Calculated properties

AgTa$_3$ (C2/m) / DFT (PBEsol) / bulk modulus B: 178 GPa
NbSb (P4/n) / DFT (r2SCAN) / bulk modulus B: 95 GPa